Computed values

| Formula | Symmetry | Functional | Remark | Calculated band gap [eV] | experiment |
|---|---|---|---|---|---|
| BiAsSe₃ | Pnma | hybrid DFT (HSE06) | - | 1.1 | - |
| Ag3NOF8 | P4/n | hybrid DFT (HSE06) | - | 1.4 | - |
| W2CuGa4Al | P-4m2 | revTPSS | - | 0.0 | - |
| LiGe2SbTe4 | R3m | hybrid DFT (HSE06) | - | 1.0 | - |
| Li₂LaAlSe₄ | I4̄2m | DD-r²SCANH with spin-orbit coupling | - | 3.0 | - |
| MoF₃ | C2/m | r²SCAN+rVV10 | - | 2.5 | - |
| CdSn3GeTe4Se | P3m1 | r²SCANh | - | 0.8 | - |
| CsZnSF | Cmcm | hybrid DFT (HSE06) | - | 3.5 | - |
| Sm₂O₂Te | I4/mmm | hybrid DFT (HSE06) | 4f levels left out | 2.1 | - |
| CdGa₄ON₄ | R3m | DFT (r2SCAN) | - | 1.4 | - |
| LiBa₂UO₄N | Cmme | DFT (r2SCAN) | - | 1.6 | - |
| AlGeO₃ | C2/m | r²SCAN0 | - | 7.2 | - |
| CaMnSiS₄ | Pmn2₁ | DFT (r2SCAN) | - | 2.3 | - |
| MnSe | P6₃/mmc | hybrid DFT (HSE06) | - | 2.2 | MnSe (NaCl type, Fm-3m): band gap 2.5 eV |
| α-Ga₄GeO₈ | C2/m | hybrid DFT (HSE06) | - | 4.2 | - |
| VBO₄ | I4̄ | DD-RSH-CAM | - | 6.7 | - |